{"formula": "Al(N(CH3)2)(acac) adsorbed on Al/Ni-terminated NiAl(110)", "case": "acac: acetylacetonate", "xc": "rev-vdW-DF2", "net Bader charge on the adsorbate [e]": 0.44, "work function change on adsorption (one adsorbate per 1.64 nm²) [eV]": -1.06, "highest harmonic wavenumber of the adsorbate [cm-1]": 3119}
{"formula": "gaseous ZrCpBr2⁺", "case": "singlet, cation of: dibromo(cyclopentadienyl)zirconium", "xc": "ωB97X-D3(BJ)", "Hirshfeld charge on the Zr atom [e]": 0.76, "Hirshfeld charge on the cyclopentadienyl ligand [e]": 0.34, "Hirshfeld charge on each Br atom [e]": -0.05}
{"formula": "HfO2(-111) (monoclinic, clean surface)", "case": "surface Hf atom (bonded to 6 O, and to N of the adsorbate; 1.0 Å below the adsorbate-free surface's top heavy atom; one of 3 alike) beside the adsorbed product of the step Hf(NEtMe)4 → Hf(NEtMe)3* + NEtMe*, coverage 0.76 × 10¹⁴ cm⁻²", "xc": "r2SCAN+rVV10", "remark": "the product may have lower forms", "shortest bond length Hf-O [Å]": 2.05, "longest bond length Hf-O [Å]": 2.24, "bond length Hf-N (to the adsorbate) [Å]": 2.35}
{"formula": "C in place of one Si atom 5.4 Å below the Si-terminated C49-TiSi2(021) surface", "case": "axes a < c < b", "xc": "rev-vdW-DF2", "remark": "this method missed its lab check on pure metals; the real surface would probably be partly covered by its own adatoms", "substitution energy (C taken from gaseous CH4 minus 2 H2, Si returned to solid Si) [eV]": 2.89}
{"formula": "rutile germanium dioxide", "case": "Cu_Ge, global-minimum configuration found for each charge state", "xc": "DD-r2SCAN", "remark": "the supercell may bias an open shell's anisotropy; not checked against measurements", "slope of the formation energy with tensile biaxial strain in the (001) plane (charge -2, Fermi level at the valence band top) [meV/%]": -182, "slope of the formation energy with tensile strain under uniaxial stress along [100] (charge -2, Fermi level at the valence band top) [meV/%]": -48}
{"formula": "gas-phase dissociation Mo(PhEt)(CO)2 → Mo(CO)2 + PhEt", "case": "PhEt: ethylbenzene", "xc": "ωB97M-V//ωB97X-D3(BJ)", "remark": "not checked against measurements; a ground state's spin is unsure", "bond dissociation energy at 0 K [eV]": 3.08}
{"formula": "bare (110) face of tungsten", "case": "reaction HfCp(NMe2)3 → C11H22HfN3* + H* (by C-H scission; HfCp(NMe2)3 = (cyclopentadienyl)tris(dimethylamido)hafnium) at a full inhibitor layer of trimethylamine (bound by NMe3 → C3H8N* + ½ H2; 3.4 per nm²), less one molecule per cell,, at a gas pressure of 10 Pa, in a 1.48 nm² simulation cell", "xc": "transition-state theory on r2SCAN+rVV10", "remark": "not checked against measurements; with estimated vibrations", "Arrhenius activation energy of the reaction from the adsorbed state (250 °C) [eV]": 0.72, "log10 of the prefactor of the reaction from the adsorbed state in s⁻¹ (250 °C)": 8.2, "log10 of the rate constant of the reaction from the adsorbed state in s⁻¹ (250 °C)": 1.3, "log10 of the reverse rate constant in s⁻¹ (250 °C)": 5.9, "log10 of the reaction probability per collision (250 °C)": -8.6}
{"formula": "magnesium- and tin-codoped wurtzite GaN, with 8.33% and 8.33% of cation sites occupied, respectively", "case": "fully relaxed Ga40Mg4Sn4N48 supercell, one special quasi-random structure", "xc": "r2SCAN+rVV10", "effective coordination number of Ga": 4.0, "mean bond length of Ga [Å]": 1.949, "effective coordination number of Mg": 4.0, "mean bond length of Mg [Å]": 2.049, "effective coordination number of Sn": 4.0, "mean bond length of Sn [Å]": 2.050}